Computed values

vdW-DF-C09 predicts that Bi1 La1 S1 [P4/nmm] (remark: doubtful) has a D(E) averaged from about 0.4 eV below to about 0.4 eV above E$_{F}$ of 0.226 states/eV per atom.